Calculated properties

Within HSE06 on r2SCAN geometries, an O atom (bonded to 2 In and 2 Zn; 3.25 Å from the defect) at interstitial H (charge -1; as H on metal; nearest metals Ga at 1.6 Å, Zn at 1.7 Å, In at 2.9 Å, Zn at 3.0 Å and Zn at 3.5 Å) in amorphous InGaZnO4 (a-InGaZnO4) (remark: such values missed their lab check; a learned potential made the glass; usually not the lowest form at this charge; includes a lasting rearrangement of the glass; the sign means little, as η is near 1) is found to have a quadrupole coupling C_Q of ¹⁷O of 1.92 MHz.